Simulation summary

Q: What does ωB97M-V/SMD//B3LYP-D4 give for the second transition state in the aqueous cleavage of the Ge-Ge bond of Ge(GeH3)2(OH)-GeH3 (a cluster model of germanium) by water (3 further explicit waters, in pure water, direct path with no adduct; at this point: H transfer)?
A: The intrinsic atomic orbital charge on the central Ge is 0.87 e and the intrinsic atomic orbital charge on the leaving Ge is -0.19 e.

Q: What does ωB97M-V/SMD//B3LYP-D4 give for the third transition state in the aqueous cleavage of the Ge-Si bond of Ge(SiH3)(OH)2-SiH3 (a cluster model of SiGe) by water (helped by NH3) (3 further explicit waters, etchant at 1 mol/L, associative path; at this point: H transfer)?
A: The intrinsic atomic orbital charge on the central Ge is 1.29 e and the intrinsic atomic orbital charge on the leaving Si is -0.04 e.

Task: estimate the ωB97M-V/SMD//B3LYP-D4 result for the intermediate in the aqueous cleavage of the Ge-Ge bond of GeH3-GeH3 (a cluster model of germanium) by water (3 further explicit waters, in pure water, direct path with no adduct; at this point: with the bond broken and a new group on the center).
Answer: intrinsic atomic orbital charge on the central Ge 0.82 e, intrinsic atomic orbital charge on the leaving Ge -0.25 e and Ge-O Wiberg bond order (new bond) 0.62

Task: estimate the ωB97M-V/SMD//B3LYP-D4 result for the third transition state in the aqueous cleavage of the Ge-H bond of GeH(GeH3)2-H (a cluster model of germanium) by water (helped by ethylenediamine) (3 further explicit waters, etchant at 1 mol/L, associative path; at this point: H transfer).
Answer: intrinsic atomic orbital charge on the central Ge 0.57 e and intrinsic atomic orbital charge on the leaving H -0.45 e

Task: estimate the ωB97M-V/SMD//B3LYP-D4 result for the third intermediate in the aqueous oxidation of the Ge-Si bond of GeH2(SiH3)-SiH3 (a cluster model of SiGe) by H2O2 with F⁻ (3 further explicit waters, etchant at 1 mol/L, its parts already together, multistep oxidation; at this point: with the bond broken and nothing in its place).
Answer: intrinsic atomic orbital charge on the central Ge -0.45 e and intrinsic atomic orbital charge on the leaving Si 1.06 e

Task: estimate the ωB97M-V/SMD//B3LYP-D4 result for the second intermediate in the aqueous oxidation of the Ge-Si bond of Ge(GeH3)2(OH)-SiH3 (a cluster model of SiGe) by HO2⁻ (3 further explicit waters, etchant at 1 mol/L, multistep oxidation; at this point: with the bond broken and nothing in its place).
Answer: intrinsic atomic orbital charge on the central Ge 0.03 e and intrinsic atomic orbital charge on the leaving Si 1.02 e

Q: What does ωB97M-V/SMD//B3LYP-D4 give for the third intermediate in the aqueous oxidation of the Ge-Si bond of Ge(SiH3)(OH)2-SiH3 (a cluster model of SiGe) by H2O2 with F⁻ (3 further explicit waters, etchant at 1 mol/L, its parts already together, multistep oxidation; at this point: with the bond broken and nothing in its place)?
A: The intrinsic atomic orbital charge on the central Ge is 0.39 e and the intrinsic atomic orbital charge on the leaving Si is 1.02 e.

Q: What does ωB97M-V/SMD//B3LYP-D4 give for the fourth transition state in the aqueous cleavage of the Ge-Ge bond of GeH(OH)2-GeH3 (a cluster model of germanium) by F⁻ (3 further explicit waters, etchant at 1 mol/L, associative path; at this point: H transfer)?
A: The intrinsic atomic orbital charge on the central Ge is 1.50 e and the intrinsic atomic orbital charge on the leaving Ge is -0.12 e.

Task: estimate the ωB97M-V/SMD//B3LYP-D4 result for the third transition state in the aqueous cleavage of the Ge-H bond of Ge(SiH3)F2-H (a cluster model of SiGe) by OH⁻ (3 further explicit waters, etchant at 1 mol/L, associative path; at this point: H transfer).
Answer: intrinsic atomic orbital charge on the central Ge 1.39 e and intrinsic atomic orbital charge on the leaving H -0.47 e

Q: What does ωB97M-V/SMD//B3LYP-D4 give for the intermediate in the aqueous cleavage of the Ge-H bond of GeH(GeH3)2-H (a cluster model of germanium) by OH⁻ (4 further explicit waters, etchant at 1 mol/L, direct path with no adduct; at this point: with the bond broken and a new group on the center)?
A: The intrinsic atomic orbital charge on the central Ge is 0.57 e, the intrinsic atomic orbital charge on the leaving H is -0.54 e and the Ge-O Wiberg bond order (new bond) is 0.75.

Q: What does ωB97M-V/SMD//B3LYP-D4 give for the third transition state in the aqueous cleavage of the Ge-Sn bond of Ge(OH)3-SnH3 (a cluster model of GeSn) by water (3 further explicit waters, in pure water, associative path; at this point: H transfer)?
A: The intrinsic atomic orbital charge on the central Ge is 1.78 e and the intrinsic atomic orbital charge on the leaving Sn is 0.11 e.

Q: What does ωB97M-V/SMD//B3LYP-D4 give for TS3 for Ge–Si bond cleavage in Ge(GeH₃)₂(OH)-SiH₃ (SiGe cluster model) by aqueous OH⁻ (3 further explicit waters, etchant at 1 mol/L, associative path; at this point: H transfer)?
A: The intrinsic atomic orbital charge on the central Ge is 0.90 e and the intrinsic atomic orbital charge on the leaving Si is 0.01 e.

Q: What does ωB97M-V/SMD//B3LYP-D4 give for the second transition state in the aqueous cleavage of the Ge-Ge bond of Ge(GeH3)(OH)2-GeH3 (a cluster model of germanium) by HCl (3 further explicit waters, etchant at 1 mol/L, its parts already together, direct path with no adduct; at this point: 2 H transfers)?
A: The intrinsic atomic orbital charge on the central Ge is 1.16 e and the intrinsic atomic orbital charge on the leaving Ge is -0.24 e.

Q: What does ωB97M-V/SMD//B3LYP-D4 give for the second transition state in the aqueous cleavage of the Ge-Ge bond of GeH(GeH3)(SiH3)-GeH3 (a cluster model of SiGe) by OH⁻ (3 further explicit waters, etchant at 1 mol/L, direct path with no adduct; at this point: H transfer)?
A: The intrinsic atomic orbital charge on the central Ge is 0.51 e and the intrinsic atomic orbital charge on the leaving Ge is -0.04 e.

Q: What does ωB97M-V/SMD//B3LYP-D4 give for the second intermediate in the aqueous cleavage of the Ge-Ge bond of GeH2(OH)-GeH3 (a cluster model of germanium) by OH⁻ (3 further explicit waters, etchant at 1 mol/L, associative path; at this point: with the bond broken and a new group on the center)?
A: The intrinsic atomic orbital charge on the central Ge is 1.16 e and the intrinsic atomic orbital charge on the leaving Ge is -0.39 e.

Q: What does ωB97M-V/SMD//B3LYP-D4 give for the second intermediate in the aqueous cleavage of the Ge-Ge bond of Ge(SiH3)2(OH)-GeH3 (a cluster model of SiGe) by OH⁻ (3 further explicit waters, etchant at 1 mol/L, associative path; at this point: with the bond broken and a new group on the center)?
A: The intrinsic atomic orbital charge on the central Ge is 0.81 e and the intrinsic atomic orbital charge on the leaving Ge is -0.38 e.

Q: What does ωB97M-V/SMD//B3LYP-D4 give for the third transition state in the aqueous cleavage of the Ge-Si bond of GeH(GeH3)(SiH3)-SiH3 (a cluster model of SiGe) by F⁻ (3 further explicit waters, etchant at 1 mol/L, direct path with no adduct; at this point: H transfer)?
A: The intrinsic atomic orbital charge on the central Ge is 0.54 e and the intrinsic atomic orbital charge on the leaving Si is -0.03 e.